Computed values

Compound  Symmetry  Method  Formation energy per atom [eV atom⁻¹]
LiCoGaH5  P21/m  r2SCAN  -0.14
Ti2Pt2In  P42/mnm  r2SCAN  -0.87
Li6PdBr6Cl2  I4/mmm  r2SCAN  -1.52
orthorhombic As2S  Pmmn  r2SCAN+rVV10  -0.04